Relaxed structures from a DFT study of the aqueous half-reaction [WOF2(OH)2]⁻ + H2O + e⁻ ⇌ [WF2(OH)4]²⁻

They can include metastable forms and fragments. Learned potentials proposed many of the starting structures.

A dissolved species (2 F, 4 H, 4 O and 1 W atoms, charge -2, triplet), relaxed in B3LYP-D4 in a continuum of water:
11
pbc="F F F"
W 0.258 0.418 -0.066
F 2.288 0.285 -0.212
F 0.379 2.481 -0.287
O 0.228 0.255 -2.084
O 0.542 0.675 1.922
O -1.726 0.59 0.07
O 0.192 -1.65 0.152
H 0.184 -0.661 -2.398
H 0.566 -0.156 2.422
H -2.21 -0.243 0.19
H -0.702 -1.996 0.29

A dissolved species (2 F, 4 H, 4 O and 1 W atoms, charge -2, triplet), relaxed in B3LYP-D4 in a continuum of water:
11
pbc="F F F"
W -0.155 -0.188 0.375
F 0.919 -1.923 0.405
F -1.118 -0.728 2.137
O -1.56 -1.228 -0.648
O 1.333 0.602 1.498
O -1.215 1.504 0.357
O 0.785 0.397 -1.386
H -1.425 -1.225 -1.608
H 2.059 0.974 0.974
H -1.033 2.082 -0.4
H 1.412 -0.268 -1.703

A dissolved species (2 F, 4 H, 4 O and 1 W atoms, charge -2, triplet), relaxed in B3LYP-D4 in a continuum of water:
11
pbc="F F F"
W -0.099 0.008 0.112
F -1.515 0.117 1.597
F 1.316 -0.103 -1.372
O -1.565 -0.214 -1.28
O 1.378 0.23 1.492
O -0.032 -2.008 0.366
O -0.213 2.028 -0.088
H -2.463 -0.209 -0.914
H 2.272 0.224 1.117
H 0.57 -2.462 -0.244
H 0.353 2.39 -0.787

A dissolved species (2 F, 4 H, 4 O and 1 W atoms, charge -2, triplet), relaxed in B3LYP-D4 in a continuum of water:
11
pbc="F F F"
W 0.193 -0.021 -0.228
F -1.117 0.107 1.349
F 1.505 -0.149 -1.805
O -1.351 -0.251 -1.532
O 1.772 0.206 1.031
O 0.306 -2.039 -0.005
O 0.115 1.994 -0.493
H -2.227 -0.23 -1.118
H 1.523 0.318 1.961
H -0.243 -2.387 0.713
H -0.476 2.452 0.125

A dissolved species (2 F, 4 H, 4 O and 1 W atoms, charge -2, triplet), relaxed in B3LYP-D4 in a continuum of water:
11
pbc="F F F"
W 0.18 0.318 -0.064
F 2.174 0.619 -0.375
F -0.181 2.357 -0.238
O 0.016 0.181 -2.076
O 0.567 0.62 1.901
O -1.764 -0.023 0.242
O 0.561 -1.721 0.112
H 0.172 -0.712 -2.421
H 0.828 -0.185 2.374
H -2.313 0.776 0.241
H -0.24 -2.23 0.305

A dissolved species (2 F, 2 O and 1 W atoms, charge -2, singlet), relaxed in B3LYP-D4 in a continuum of water:
5
pbc="F F F"
W 0.021 0.079 0.17
F -0.953 0.364 -1.569
F 0.649 -1.487 -0.93
O -1.113 1.123 1.049
O 1.396 -0.079 1.28

A dissolved species with 12 outer waters (2 F, 28 H, 16 O and 1 W atoms, charge -2, triplet), relaxed in B3LYP-D4 in a continuum of water:
47
pbc="F F F"
W 0.669 0.406 0.169
F 1.803 -1.305 0.316
F -0.267 -0.055 1.961
O -0.648 -0.77 -0.805
O 2.134 1.277 1.259
O -0.456 2.028 0.048
O 1.638 0.894 -1.624
H -0.399 -1.054 -1.713
H 2.892 1.585 0.724
H -0.306 2.576 -0.749
H 1.678 0.159 -2.254
O 0.078 -2.003 -3.247
H -0.484 -2.772 -2.997
H 0.966 -2.205 -2.872
O -1.555 -4.099 -2.327
H -2.448 -4.044 -2.7
H -1.649 -3.789 -1.388
O -2.671 -0.353 2.984
H -2.543 -0.788 3.84
H -1.76 -0.241 2.612
O 3.04 -0.096 3.424
H 2.898 0.506 4.168
H 2.709 0.406 2.635
O 3.994 1.892 -0.893
H 3.145 1.526 -1.275
H 3.991 2.831 -1.131
O 2.537 -2.369 -2.001
H 2.787 -3.292 -1.852
H 2.305 -2.014 -1.108
O -3.236 -0.036 -0.991
H -2.269 -0.275 -0.953
H -3.512 -0.251 -1.894
O -1.398 3.27 2.219
H -1.663 4.166 1.964
H -1.107 2.834 1.371
O -1.572 -3.094 0.211
H -2.457 -2.809 0.533
H -1.169 -2.24 -0.1
O 0.427 3.096 -2.487
H 1.06 3.822 -2.39
H 0.946 2.269 -2.265
O -3.958 -1.829 1.016
H -3.831 -1.204 0.265
H -3.56 -1.348 1.78
O 1.277 3.1 3.147
H 0.334 3.226 2.904
H 1.611 2.466 2.467

A dissolved species with 12 outer waters (2 F, 28 H, 16 O and 1 W atoms, charge -2, triplet), relaxed in B3LYP-D4 in a continuum of water:
47
pbc="F F F"
W 0.228 -0.745 -0.289
F 0.97 -2.205 -1.51
F -0.374 -2.238 1.026
O -1.516 -1.033 -1.269
O 2.017 -0.809 0.654
O -0.441 0.714 0.88
O 0.766 0.784 -1.606
H -1.565 -0.694 -2.184
H 2.66 -0.086 0.489
H -0.327 1.603 0.509
H 0.992 0.45 -2.488
O -3.432 0.776 -0.438
H -3.34 0.849 0.532
H -2.79 0.065 -0.678
O 1.651 -0.608 3.356
H 0.708 -0.842 3.506
H 1.783 -0.747 2.382
O -1.041 -1.486 3.475
H -0.836 -1.835 2.573
H -1.659 -0.749 3.293
O 2.214 2.922 -1.076
H 2.65 3.187 -1.899
H 1.662 2.116 -1.316
O -3.33 -2.977 -0.846
H -2.653 -2.264 -1
H -4.127 -2.499 -0.576
O -1.505 2.227 -2.084
H -2.16 1.886 -1.441
H -0.66 1.754 -1.855
O 0.718 -1.284 -4.082
H -0.147 -0.826 -4.063
H 0.804 -1.684 -3.19
O 3.713 1.484 0.739
H 3.257 1.713 1.58
H 3.265 2.05 0.066
O 2.242 2.034 3.094
H 1.444 2.487 2.783
H 1.951 1.1 3.262
O -1.717 0.176 -3.912
H -1.749 1.012 -3.384
H -2.597 0.069 -4.302
O -2.615 0.66 2.375
H -1.764 0.736 1.854
H -2.665 1.47 2.905
O 3.224 -3.181 1.119
H 2.784 -2.306 0.951
H 3.307 -3.228 2.082
